First-principles data

La4Y2O9 (space group P3m1) was studied in HSE06 hybrid DFT (remark: doubtful: it includes the strain energy of another functional's geometry), where its E_form equals -3.54 eV per atom.
Within DFT (PBEsol), trigonal CsKZn2P2 (space group #164) is found to have an E_form of -0.43 eV per atom.
rhombohedral Mg2ScNbO6 (space group #146) was studied in r2SCAN meta-GGA, where its E_form equals -3.20 eV per atom.
Within PET-OMAD-S (machine-learned potential), monoclinic Y2Se3 (space group #11) is found to have an E_form of -1.87 eV per atom.
monoclinic Hf2TiO6 (space group #12) was studied in r²SCAN+D3(BJ)-ATM (remark: doubtful: it includes the strain energy of another functional's geometry), where its E_form equals -3.56 eV per atom.
FeNi3Al4 (space group P4/mmm) was studied in SCAN (remark: doubtful: it includes the strain energy of another functional's geometry), where its E_form equals -0.68 eV per atom.
tetragonal Rh3Zn2In (space group #123) was studied in rev-vdW-DF2 (remark: doubtful: it includes the strain energy of another functional's geometry), where its E_form equals -0.38 eV per atom.
Within HSE06 hybrid DFT, orthorhombic Ba2Y2AgAuSe2Te4 (space group #38) (remark: doubtful: it includes the strain energy of another functional's geometry) is found to have an E_form of -1.57 eV per atom.
Within r2SCAN meta-GGA, tetragonal Sr2Ge3Al5 (space group #115) is found to have an E_form of -0.25 eV per atom.
Rh5Cu (space group P4/mmm) was studied in PET-OMat-S (machine-learned potential), where its E_form equals 0.03 eV per atom.
Within HSE06 hybrid DFT, tetragonal Rb2BaSrSb2 (space group #115) is found to have an E_form of -0.79 eV per atom.
tetragonal Fr2LiScBr2Cl4 (space group #139) was studied in AM05, where its E_form equals -1.90 eV per atom.